{"compound": "amorphous InGaZnO4 (cooled at 3 K/ps)", "system": "O vacancy (charge +1; the missing O was bonded to 1 In, 1 Ga and 2 Zn; nearest metals Ga at 1.9 Å, Zn at 2.0 Å, Zn at 2.3 Å, In at 2.5 Å and Zn at 3.0 Å)", "method": "LAK on r²SCAN geometries", "remark": "not checked against measurements; a learned potential made the glass; this form is never the stable one in HSE06", "rms width of the whole ESR spectrum from In, Ga and H hyperfine coupling [mT]": 58.2, "standard deviation of the full EPR spectrum due to In, Ga and H hyperfine splittings excluding the largest-contributing nucleus [mT]": 18.5, "normalized participation ratio of the spin density (~170-atom cell)": 0.052}